Computed values

trigonal CoPdNiSi$_6$ [P3m1] / MACE-MPA-0 (machine-learned potential) / shear modulus (VRH average) 43.34 GPa / Young's modulus (Voigt–Reuss–Hill average) 119.7 GPa / elastic stiffness coefficient c$_{11}$ 220.4 GPa / elastic stiffness coefficient c$_{12}$ 131.4 GPa / elastic stiffness coefficient c$_{13}$ 142.7 GPa / elastic stiffness coefficient c$_{33}$ 241.8 GPa
trigonal VRu$_2$MoN$_4$ [P3m1] / MACE-MPA-0 (machine-learned potential) / shear modulus (VRH average) 107.3 GPa / Young's modulus (Voigt–Reuss–Hill average) 286.4 GPa / elastic stiffness coefficient c$_{11}$ 447.0 GPa / elastic stiffness coefficient c$_{12}$ 202.5 GPa / elastic stiffness coefficient c$_{13}$ 166.5 GPa / elastic stiffness coefficient c$_{33}$ 657.3 GPa
rhombohedral Cu$_2$AgIn$_4$ [R-3m] / MACE-MPA-0 (machine-learned potential) / shear modulus (VRH average) 16.17 GPa / Young's modulus (Voigt–Reuss–Hill average) 44.00 GPa / elastic stiffness coefficient c$_{11}$ 68.69 GPa / elastic stiffness coefficient c$_{12}$ 44.38 GPa / elastic stiffness coefficient c$_{13}$ 40.53 GPa / elastic stiffness coefficient c$_{33}$ 85.70 GPa
monoclinic GeSn$_2$S$_4$Se$_2$ [C2/m] / PET-MAD-S 1.6+D3(BJ) (machine-learned potential) / shear modulus (VRH average) 18.77 GPa / Young's modulus (Voigt–Reuss–Hill average) 48.36 GPa / Poisson's ratio from the Hill-averaged bulk and shear moduli 0.288
cubic Rb$_2$NaZnF$_6$ [Fm-3m] / PET-MAD-S 1.6 (machine-learned potential) / shear modulus (VRH average) 22.89 GPa / Young's modulus (Voigt–Reuss–Hill average) 58.63 GPa / Poisson's ratio from the Hill-averaged bulk and shear moduli 0.281 / v$_L$ (polycrystal) 4.236 km/s / S-wave velocity of the polycrystalline material 2.340 km/s / elastic Debye temperature θ$_D$ 316.0 K
hexagonal TiV$_3$C$_2$N$_2$ [P-6m2] / PET-OMat-S (machine-learned potential) / shear modulus (VRH average) 169.3 GPa / Young's modulus (Voigt–Reuss–Hill average) 426.0 GPa / elastic stiffness coefficient c$_{11}$ 484.7 GPa / elastic stiffness coefficient c$_{12}$ 129.9 GPa / elastic stiffness coefficient c$_{13}$ 203.4 GPa / elastic stiffness coefficient c$_{33}$ 654.0 GPa
trigonal Ga$_2$AlAs$_2$Bi [P3m1], on the lattice of Ga2AlAs2Sb / PET-OMAD-S (machine-learned potential) / shear modulus (VRH average) 26.02 GPa / Young's modulus (Voigt–Reuss–Hill average) 68.53 GPa / elastic stiffness coefficient c$_{11}$ 94.41 GPa / elastic stiffness coefficient c$_{12}$ 46.96 GPa / elastic stiffness coefficient c$_{13}$ 39.39 GPa / elastic stiffness coefficient c$_{33}$ 122.7 GPa
hexagonal Sr$_5$Ga$_5$Pb [P-6m2] / PET-MAD-S 1.6 (machine-learned potential) / shear modulus (VRH average) 23.81 GPa / Young's modulus (Voigt–Reuss–Hill average) 58.87 GPa / elastic stiffness coefficient c$_{11}$ 65.12 GPa / elastic stiffness coefficient c$_{12}$ 21.99 GPa / elastic stiffness coefficient c$_{13}$ 20.46 GPa / elastic stiffness coefficient c$_{33}$ 79.74 GPa